Simulation summary

According to r2SCAN, SrMgPdCu in R3m has an electric field gradient V_zz at Cu of 4.31 ×10²¹ V/m², a copper electric field gradient (EFG) asymmetry parameter of 0.00, a Cu quadrupolar coupling constant C_Q (absolute value) of 22.9 MHz and a highest Cu NQR frequency of 11.5 MHz.

At the r2SCAN level, Sc4TiN4 in I4/m shows an electric field gradient V_zz at Sc of 1.25 ×10²¹ V/m², a scandium electric field gradient (EFG) asymmetry parameter of 0.09, a Sc quadrupolar coupling constant C_Q (absolute value) of 6.65 MHz, a highest Sc NQR frequency of 1.42 MHz, an electric field gradient V_zz at Ti of 8.44 ×10²¹ V/m² and a titanium electric field gradient (EFG) asymmetry parameter of 0.00.